[r2SCAN+U] huntite-type CeSc3(BO3)4: depth of the other spin channel's band edge below the valence band maximum = 1.84 eV, fully spin-polarised energy range at the bottom of the conduction band = 0.82 eV
[r2SCAN+U] Na2Cu(SO4)2·6H2O in P21/c: depth of the other spin channel's band edge below the valence band maximum = 0.13 eV, fully spin-polarised energy range at the bottom of the conduction band = 2.64 eV
[r2SCAN+U] KCeCu2F8 in I422: depth of the other spin channel's band edge below the valence band maximum = 2.12 eV, fully spin-polarised energy range at the bottom of the conduction band = 2.47 eV
[r2SCAN+rVV10] C18H24CuN12O10V2 in P-1: depth of the other spin channel's band edge below the valence band maximum = 0.21 eV, fully spin-polarised energy range at the bottom of the conduction band = 0.94 eV